| crystal | case | functional | remark | Seebeck coefficient at 600 K (doping 1e+18 per cm³) [μV/K] | Seebeck coefficient at 600 K (doping 1e+19 per cm³) [μV/K] | Seebeck coefficient at 600 K (doping 1e+20 per cm³) [μV/K] | Seebeck coefficient at 600 K (doping 1e+21 per cm³) [μV/K] |
|---|---|---|---|---|---|---|---|
| lautite (CuAsS) | conduction electrons | r2SCAN + SOC | The undoped crystal's own electrons and holes change the coefficient by 10 μV/K or more up to 10¹⁹ per cm³ at 300 K, up to 10²⁰ at 600 K and up to 10²⁰ at 900 K, and the second set's often at heavier doping and lower temperature too. Those values hang on the overlap, and on giving electrons and holes the same relaxation time. r2SCAN can close a real gap. HSE06 gives these bands a gap of 0.57 eV | -69 | -90 | -168 | -70 |